First-principles data

Crystal  Theory  Result
tetragonal Ba2HfS4(001)/trigonal CdAs2O6(10-12) stack  r2SCAN+rVV10  work of separation 1.16 J/m²; shortest nearest-neighbor distance across the interface 2.25 Å; dipole-induced potential shift at the interface -2.51 eV
zinc-blende AlSb(110)/chalcopyrite CuInTe2(110) stack  r2SCAN+rVV10  work of separation 1.20 J/m²; distance between the closest film and substrate atoms 2.53 Å; dipole-induced energy shift at the interface 0.04 eV
tetragonal Cu2HgGeS4(110)/cubic InSb(110) stack  r2SCAN+rVV10  work of separation 0.63 J/m²; shortest nearest-neighbor distance across the interface 2.51 Å; dipole-induced potential shift at the interface 0.92 eV
monoclinic InTaO4(010)/orthorhombic AlGaN2(010) [wurtzite (10-10)] stack  r2SCAN+rVV10  work of separation 2.30 J/m²; shortest nearest-neighbor distance across the interface 1.92 Å; dipole-induced potential shift at the interface -0.64 eV